crystal  symmetry  theory  states at the Fermi level [per eV per atom]
CaLaInGa  F-43m  r2SCAN  0.63
Sc8RhAg2  C2/m  r2SCAN  0.48
CaLa2O2  I4/mmm  r2SCAN+rVV10  0.51
ZnGa2Sn  Cmcm  r2SCAN  0.31
TaCo3Ga2  P-3m1  r2SCAN  0.22
Y2MnB6  Pbam  r2SCAN  0.19
Ni5Pt6Ga  Immm  r2SCAN  0.88
Rb2Po5  C2/m  r2SCAN+rVV10  0.062
Ba2Pt3Sn5  Ibam  r2SCAN  0.37
Mg5AgIn4  P4/mmm  r2SCAN  0.38
SrPd4As3  P4/mmm  r2SCAN  0.49
La2PdCu3Ge4  P-4m2  r2SCAN  0.37